| formula | symmetry | case | method | remark | result |
|---|---|---|---|---|---|
| α-quartz silica | - | phosphorus on the silicon site paired with gallium on the silicon site, charge 0, atom: P with 4 O at 1.49 to 1.55 Å, part of the defect | HSE06 ΔSCF on r2SCAN geometries | such values missed their lab check, which had only other elements | P 2p XPS chemical shift vs. P on the Si site (q = +1) -1.43 eV |
| zinc-blende indium phosphide | - | magnesium on the indium site, charge -1, atom: P with 1 Mg at 2.51 Å and 3 In at 2.53 Å, 2.5 Å from the defect | PBEsol ΔSCF on r2SCAN geometries | such values missed their lab check, which had only other elements; one k-point can split like atoms by about 0.3 eV | P 2p core-electron binding energy shift (ΔCEBE) relative to the pristine lattice -0.56 eV |
| pseudomorphic In0.5Ga0.5As on InP(001) | - | P atom (bonded to 4 In at 2.55 to 2.56 Å; 2.3 Å into the InP from the interface) in a stack | r2SCAN ΔSCF on HSE06 geometries | atoms' shifts narrowly missed their lab check; one small model of the interface; the alloy is an ordered stand-in | P 2p XPS peak shift toward higher binding energy from the average position inside the InP -0.01 eV |
| wurtzite GaN | P63mc | As on N's site next to P on N's site, charge +2, atom: P with 4 Ga at 2.26 to 2.48 Å and 1 As at 2.46 Å, part of the defect | PBEsol ΔSCF on r2SCAN geometries | such values missed their lab check, which had only other elements; less sure, as charge may have moved towards the hole | P 2p XPS chemical shift vs. P on the Ga site (q = +2) -3.83 eV |
| HfO₂ on the In-terminated (001) face of InP | - | P atom (bonded to 4 In at 2.55 to 2.56 Å; 7.9 Å into the InP from the interface) in a stack | HSE06 ΔSCF | atoms' shifts narrowly missed their lab check; one small model of the interface | P 2p XPS peak shift toward higher binding energy from the average position inside the InP 0.00 eV |
| 4H-silicon carbide | - | phosphorus on the silicon site paired with fluorine on the carbon site, 4H polytype, charge 0, on the Si site with 4 C at 1.89 to 1.90 Å and the C site with 4 Si at 1.89 Å, atom: P with 3 C at 1.85 to 1.88 Å, part of the defect | r2SCAN ΔSCF | such values missed their lab check, which had only other elements | P 2p XPS chemical shift vs. P on the Si site (q = +1) -2.53 eV; initial-state P 2p binding-energy shift with respect to the P_Si defect with charge +1 -2.31 eV; final-state relaxation contribution to the P 2p BE shift (reference: P on the Si sublattice at charge +1) -0.22 eV |
| β-silicon nitride | - | phosphorus on the silicon site paired with phosphorus on the silicon site, charge 0, atom: P with 4 N at 1.54 to 1.70 Å, part of the defect | HSE06 ΔSCF on r2SCAN geometries | such values missed their lab check, which had only other elements | P 2p XPS chemical shift vs. P on the Si site (q = +1) -1.50 eV |
| zinc-blende gallium phosphide | F4̄3m | oxygen on the phosphorus site, charge +1, atom: P with 4 Ga at 2.30 to 2.39 Å, 4.2 Å from the defect | r2SCAN ΔSCF | such values missed their lab check, which had only other elements | P 2p core-electron binding energy shift (ΔCEBE) relative to the pristine lattice 0.45 eV; initial-state P 2p binding-energy shift with respect to the pristine crystal 0.46 eV; final-state contribution to the P 2p core-level shift relative to the perfect crystal -0.01 eV |
| germanium-I | - | substitutional phosphorus paired with substitutional arsenic, at the measured lattice, charge 0, atom: P with 3 Ge at 2.33 to 2.34 Å, part of the defect | PBEsol ΔSCF on r2SCAN geometries | such values missed their lab check, which had only other elements; one k-point can split like atoms by about 0.3 eV; less sure, as charge may have moved towards the hole | P 2p XPS chemical shift vs. P on the Ge site (q = +1) -1.30 eV |
| Si2N2O | Cmc21 | F on O's site next to P on Si's site, charge -2, atom: P with 2 N at 1.78 to 1.81 Å and 1 Si at 2.25 Å, part of the defect | PBEsol ΔSCF on r2SCAN geometries | such values missed their lab check, which had only other elements | P 2p XPS chemical shift vs. P on the Si site (q = +1) -6.90 eV |
| wurtzite ZnO | P63mc | P on O's site, charge -1, atom: P with 4 Zn at 2.21 Å, part of the defect | PBEsol ΔSCF on r2SCAN geometries | such values missed their lab check, which had only other elements | P 2p XPS chemical shift vs. P on the Zn site (q = +3) -8.14 eV |
| zinc-blende SiGe | F4̄3m | phosphorus on the silicon site paired with boron on the germanium site, an ordered alloy, charge 0, atom: P with 1 B at 2.07 Å and 3 Ge at 2.43 to 2.44 Å, part of the defect | PBEsol ΔSCF on r2SCAN geometries | such values missed their lab check, which had only other elements; one k-point can split like atoms by about 0.3 eV | P 2p XPS chemical shift vs. P on the Ge site (q = +1) -0.40 eV |